{"compound": "Y6BiO12", "space_group": "R-3", "system": "-3% biaxial strain parallel to (11-20)", "method": "DFT (PBEsol)", "density of states within about 0.4 eV of the Fermi level [states/eV per atom]": 0.533, "energy relative to the unstrained cell [meV/atom]": 19.44, "mean in-plane stress, positive in tension [GPa]": -7.815}
{"compound": "GeS", "space_group": "P2_1/m", "method": "vdW-DF3-opt2", "density of states within about 0.4 eV of the Fermi level [states/eV per atom]": 0.100}
{"compound": "Sc6CuAuIn4", "space_group": "I4/mmm", "method": "HSE12s", "density of states within about 0.4 eV of the Fermi level [states/eV per atom]": 0.506}
{"compound": "ScVO2Cl2", "space_group": "Pmm2", "method": "rev-vdW-DF2", "density of states within about 0.4 eV of the Fermi level [states/eV per atom]": 0.427, "spin polarisation near the Fermi level [%]": 99.99, "largest spin moment on one atom [μB]": 1.857}
{"compound": "MgLaScPt2", "space_group": "F222", "method": "r2SCAN+SOC", "density of states within about 0.4 eV of the Fermi level [states/eV per atom]": 0.678}
{"compound": "NiRhAl3", "space_group": "Cmcm", "method": "HSE06 hybrid DFT", "density of states within about 0.4 eV of the Fermi level [states/eV per atom]": 0.259, "shear modulus (Hill average) [GPa]": 48.80, "Young's modulus (Hill average) [GPa]": 133.2, "highest zone-centre vibration of the computed cell [cm⁻¹]": 396.2, "energy of mixing from Ni2Al3 and Rh2Al3 in the I4/mmm structure [meV/atom]": 11.15, "Poisson's ratio (Hill average)": 0.365}
{"compound": "Sr2IrPtCN", "space_group": "F222", "method": "r2SCAN+SOC", "density of states within about 0.4 eV of the Fermi level [states/eV per atom]": 0.300}
{"compound": "MnVCo6In4", "space_group": "C2/m", "method": "BLYP", "density of states within about 0.4 eV of the Fermi level [states/eV per atom]": 0.739, "spin polarisation near the Fermi level [%]": 1.01, "largest spin moment on one atom [μB]": 2.948}